When one platinum atom incorporated on the iridium sublattice of IrAl at 2.3 Å below the Al/Ir-terminated (110) face is calculated with r²SCAN+rVV10 on rescaled rev-vdW-DF2 geometries (remark: the same calculation in rev-vdW-DF2 missed its lab check on pure metals), the substitution energy (Pt taken from solid Pt, Ir returned to solid Ir) is -0.07 eV and the segregation energy (from the like site 4.4 Å deep, negative if this site is favored) is -0.37 eV.
We ran RPBE on r²SCAN geometries on substitutional molybdenum on an ruthenium site in a-Ru₅₀Zr₅₀ (mean over sites) (remark: not checked against measurements; a learned potential made the glass) and found that its substitution energy (against bulk Mo and bulk Ru) is 1.20 eV.
When a single Hf_Si defect 4.4 Å beneath the Si-terminated t-WSi₂(112) surface is calculated with RPBE on rescaled rev-vdW-DF2 geometries (remark: the same calculation in rev-vdW-DF2 missed its lab check on pure metals), the substitution energy (Hf taken from solid Hf, Si returned to solid Si) is 1.28 eV.
We ran r²SCAN+rVV10 on rescaled rev-vdW-DF2 geometries on stepped Mo(321) with one Mo atom at a depth of 2.3 Å replaced by Hf (remark: the same calculation in rev-vdW-DF2 missed its lab check on pure metals) and found that its substitution energy (Hf taken from solid Hf, Mo returned to solid Mo) is -0.46 eV and its segregation energy (from the like site 4.0 Å deep, negative if this site is favored) is 0.00 eV.
We ran BEEF-vdW on rescaled rev-vdW-DF2 geometries on In replacing one Si atom in the outermost atomic layer of the Si-terminated (112) surface of tetragonal MoSi₂ (remark: the same calculation in rev-vdW-DF2 missed its lab check on pure metals) and found that its substitution energy (In taken from gaseous InH3 minus 3/2 H2, Si returned to solid Si) is -2.14 eV and its segregation energy (from the like site 4.4 Å deep, negative if this site is favored) is -2.52 eV.
When In substituting for one Ni atom at a depth of 0.3 Å in Ni/Si-terminated NiSi(111) (axes b < a < c, In relaxes off the site) is calculated with RPBE on rescaled rev-vdW-DF2 geometries (remark: the same calculation in rev-vdW-DF2 missed its lab check on pure metals; metastable, as the impurity lies lower away from the site), the substitution energy (In taken from gaseous InH3 minus 3/2 H2, Ni returned to ferromagnetic solid Ni) is -0.83 eV.
We ran RPBE on r²SCAN geometries on substitutional aluminum on an tungsten site in a-W₄N (mean over sites) (remark: not checked against measurements; a learned potential made the glass) and found that its substitution energy (against bulk Al and bulk W) is -0.39 eV.
When substitutional Ta at a top-layer Al site of the Al-terminated RuAl(100) surface is calculated with r²SCAN+rVV10 on rescaled rev-vdW-DF2 geometries (remark: the same calculation in rev-vdW-DF2 missed its lab check on pure metals), the substitution energy (Ta taken from solid Ta, Al returned to solid Al) is 1.05 eV and the segregation energy (from the like site 5.8 Å deep, negative if this site is favored) is 1.62 eV.
When one Pt-for-Si substitution 4.4 Å deep in C54-type TiSi₂(111) with Si termination (axes a < b < c) is calculated with r²SCAN+rVV10 on rescaled rev-vdW-DF2 geometries (remark: the same calculation in rev-vdW-DF2 missed its lab check on pure metals; the clean surface is partly reconstructed), the substitution energy (Pt taken from solid Pt, Si returned to solid Si) is 0.28 eV.
When substitutional Sb at the Nb site 4.1 Å below the Si-terminated NbSi₂(10-12) surface is calculated with rev-vdW-DF2 (remark: this method missed its lab check on pure metals; metastable, as a structure with a displaced host atom lies lower), the substitution energy (Sb taken from gaseous SbH3 minus 3/2 H2, Nb returned to solid Nb) is 3.46 eV.
When a substitutional As impurity at a lattice site 2.1 Å beneath the (111) surface of Cu is calculated with rev-vdW-DF2 (remark: this method missed its lab check on pure metals), the substitution energy (As taken from gaseous AsH3 minus 3/2 H2, Cu returned to solid Cu) is -0.53 eV and the segregation energy (from the like site 4.1 Å deep, negative if this site is favored) is 0.00 eV.
We ran rev-vdW-DF2 on P-substituted Al₃Sc(111) (one Al replaced in the terminating Al/Sc plane) (remark: this method missed its lab check on pure metals) and found that its substitution energy (P taken from gaseous PH3 minus 3/2 H2, Al returned to solid Al) is -1.06 eV and its segregation energy (from the like site 4.9 Å deep, negative if this site is favored) is -0.67 eV.
When C in place of one Si atom in the top plane of the Si-terminated IrSi(011) surface (axes b < a < c) is calculated with RPBE on rescaled rev-vdW-DF2 geometries (remark: the same calculation in rev-vdW-DF2 missed its lab check on pure metals), the substitution energy (C taken from gaseous CH4 minus 2 H2, Si returned to solid Si) is 4.23 eV and the segregation energy (from the like site 4.5 Å deep, negative if this site is favored) is -1.12 eV.
We ran BEEF-vdW on rescaled rev-vdW-DF2 geometries on substitutional Br at a top-layer Al site of the Al-terminated Al₃Ti(110) surface (Br relaxes off the site) (remark: the same calculation in rev-vdW-DF2 missed its lab check on pure metals) and found that its substitution energy (Br taken from gaseous HBr minus ½ H2, Al returned to solid Al) is -0.52 eV and its segregation energy (from the like site 5.4 Å deep, negative if this site is favored) is -2.83 eV.
We ran BEEF-vdW on rescaled rev-vdW-DF2 geometries on one Cu atom replacing one Si atom 5.1 Å under the Si-terminated (011) face of PtSi (axes b < a < c) (remark: the same calculation in rev-vdW-DF2 missed its lab check on pure metals) and found that its substitution energy (Cu taken from solid Cu, Si returned to solid Si) is 0.44 eV.
When Pt substituting for one Al atom in the outermost atomic layer of Al-terminated θ-CuAl₂(001) (Pt relaxes off the site) is calculated with BEEF-vdW on rescaled rev-vdW-DF2 geometries (remark: the same calculation in rev-vdW-DF2 missed its lab check on pure metals), the substitution energy (Pt taken from solid Pt, Al returned to solid Al) is -1.16 eV and the segregation energy (from the like site 4.7 Å deep, negative if this site is favored) is -0.15 eV.